## Mo3WS5Se3 (P3m1), -1.6% biaxial strain in the (0001) plane
vdW-DF-C09 results
calculated minimum direct band gap: 1.646 eV

## alpha-NaAlO2 (R-3m)
GW (G₀W₀@PBEsol) results
calculated minimum direct band gap: 7.366 eV